[revPBE+SOC] Mg2S3SeZn2 (P3m1), (10-10) biaxial strain, ε_∥ = +2.4%, ε_⊥ = 0: conduction-band effective mass = 0.20 m_e
[r²SCAN] Al3As2P (Imm2) (remark: doubtful): conduction-band effective mass = 0.32 m_e
[LDA] SnGe3Si2N8 (Pm), +1.5% biaxial strain in the (001) plane, other dimensions held: conduction-band effective mass = 0.31 m_e
[GFN1-xTB (tight binding)] molybdenum sulfoselenide (P-6m2), +0.75% (0001) biaxial strain (remark: doubtful: it relaxed to a cell whose proportions differ from the given one's by over 8%): conduction-band effective mass = 1.19 m_e
[GGA-PBEsol] rock-salt CaSe (Fm-3m): conduction-band effective mass = 0.37 m_e
[LDA] zinc chromite (I41/amd), +1.5% (001) biaxial strain: conduction-band effective mass = 0.85 m_e
[optB88-vdW] Y3TaO7 (C2221), +2% uniaxial strain along [010], other dimensions held: conduction-band effective mass = 1.14 m_e
[SCAN] AlGaIn2O6 (P-6m2), uniaxial [0001] strain of -1.6%: conduction-band effective mass = 0.24 m_e
[GGA-PBEsol] m-hafnium dioxide, +1.2% (001) biaxial strain: conduction-band effective mass = 1.32 m_e
[PBE+D4] gallium monophosphide (R-3m), -1% (11-20) biaxial strain (remark: doubtful): conduction-band effective mass = 0.28 m_e; vs experimental value: unstrained GaP (zincblende, F-43m): electron mass 0.35 m_e (X minimum)
[r²SCAN] Ba3O9SrTa2 (P-3m1), +0.8% (11-20) biaxial strain: conduction-band effective mass = 0.72 m_e
[LDA] Be3CdF8 (C2/m): conduction-band effective mass = 0.62 m_e
[GGA-PBE] GeMg2O4Zn (Amm2): conduction-band effective mass = 0.81 m_e
[LDA] GeN8Si5 (I-4): conduction-band effective mass = 0.64 m_e
[r²SCAN] Br2Cs3I (P-6m2): conduction-band effective mass = 0.40 m_e
[GGA-PBE] Cd3HgSe6Zn2 (Cm) (remark: doubtful: the gap is so narrow that the bands may be inverted): conduction-band effective mass = 0.04 m_e